DFT results

Within PBEsol on r2SCAN geometries, W solute in vanadium nitride (VN) (P-6m2) (Δμ<sub>i</sub> ≤ 0 and vacancy E<sub>f</sub> ≥ 0 as the only bounds on the rich limits, no limits from other compounds) (remark: the same calculation in r2SCAN missed its lab check) is found to have an equilibrium E<sub>a</sub> for V-vacancy-assisted diffusion from the ground-state site, V-rich of 7.92 eV and an equilibrium activation energy for diffusion by the V vacancy mechanism, relative to its most stable site (N-rich limit) of 5.16 eV.
Within RPBE on r2SCAN geometries, W solute in divanadium nitride (V<sub>2</sub>N) (P-31m) (Δμ<sub>i</sub> ≤ 0 and vacancy E<sub>f</sub> ≥ 0 as the only bounds on the rich limits, no limits from other compounds) (remark: the same calculation in r2SCAN missed its lab check; this route is in doubt) is found to have an equilibrium E<sub>a</sub> for V-vacancy-assisted diffusion from the ground-state site, V-rich of 5.55 eV and an equilibrium activation energy for diffusion by the V vacancy mechanism, relative to its most stable site (N-rich limit) of 4.28 eV.